DFT results

Sc at the Σ11 (332) symmetric tilt grain boundary about [1-10] in bcc Mo, substituting on the most open Mo site, one solute atom per 0.93 nm²; r²SCAN (remark: this method missed its lab check); segregation energy from a substitutional site in bulk Mo (negative if bound) -0.55 eV
bromine at the coincidence-lattice interface between the (001) faces of Mo and TiN, substituting for Mo 1.5 Å from the interface plane, one solute atom per 0.79 nm², matched at 8:9 surface cells, rotated by 45°, TiN strained by -0.7% and -0.7%; r²SCAN (remark: not checked against measurements; an idealized interface, with no sites tried inside the TiN); segregation energy from a substitutional site in bulk Mo (negative if bound) -2.30 eV
Ta segregated to the coincidence interface between Mo(110) and Ti(0001), one solute atom per 1.05 nm², matched at 15:14 surface cells, rotated by 0.4°, Ti strained by 1.4% and -0.6%; r²SCAN (remark: not checked against measurements; an idealized interface, with no sites tried inside the Ti; the partner has distorted); segregation energy from a substitutional site in bulk Mo (negative if bound) (most stable site) 0.11 eV
interfacial Sn at coincident Mo(110)/w-AlN(000-1) (N-terminated), one solute atom per 0.84 nm², matched at 6:5 surface cells, rotated by 19.5°, AlN strained by 1.4% and -0.6%; PBEsol (remark: not checked against measurements; an idealized interface, with no sites tried inside the AlN); segregation energy from a substitutional site in bulk Mo (negative if bound) (most stable site) -0.18 eV
interfacial Pt in the Mo(110)/Si3N4(0001) coincidence interface (beta polymorph of Si3N4), substituting for Mo 1.2 Å from the interface plane, one solute atom per 1.05 nm², matched at 15:2 surface cells, rotated by 19.5°, Si3N4 strained by 3.6% and 1.5%; r²SCAN (remark: not checked against measurements; an idealized interface, with no sites tried inside the Si3N4); segregation energy from a substitutional site in bulk Mo (negative if bound) -1.98 eV